DFT results

With DFT (PBEsol), we obtain for Ta₄CoSi (space group I422, tetragonal) a cell volume per atom of 15.5 Å^3/atom.